monoclinic ZrO2 (P21/c), N on O's site next to Si on Zr's site, charge +2, spin 1/2, on the O site with 3 Zr at a mean 2.09 Å, about C1 symmetry, nucleus: Zr with 6 O at 2.05 to 2.28 Å and 1 N at 2.24 Å, 2.24 Å from the atom with the most spin by HSE (remark: the isotropic part is numerically unsure by about 3 MHz; the isotropic part lacks core polarization) -> ⁹¹Zr Fermi contact term A_iso 6.39 MHz
ordered Hf0.5Zr0.5O2 (#7), nitrogen–aluminum complex (N_O–Al_Zr), polar orthorhombic phase, Hf and Zr in alternate (001) planes, charge -1, spin 1/2, on the O site with 1 Hf and 2 Zr at a mean 2.11 Å, about C1 symmetry, nucleus: Zr with 6 O at 2.02 to 2.35 Å and 1 N at 2.25 Å, 2.25 Å from the atom with the most spin by r2SCAN on HSE06 geometries (remark: the isotropic part is numerically unsure by about 3 MHz; the isotropic part lacks core polarization; in a test radical the isotropic part was over 25% off the all-electron value) -> ⁹¹Zr Fermi contact term A_iso 11.3 MHz